An In atom (neighbours O at 2.13, 2.14, 2.16, 2.21, 2.22 and 2.38 Å; nearest metal Zn at 3.02 Å) in amorphous indium-zinc oxide (1:3 In:Zn) (non-defective cell, melt-quench realization 2) was studied in r2SCAN ΔSCF (remark: not checked against measurements; a learned potential made the glass), where its In 3d binding energy relative to the average for indium in the defect-free film equals -0.17 eV. AlN [P6₃mc] (WZ, (0001)[11̄00] shear loading, other σ_ij = 0) was studied in r2SCAN meta-GGA (remark: not checked against measurements), where its engineering shear strain at peak shear stress equals 28 %.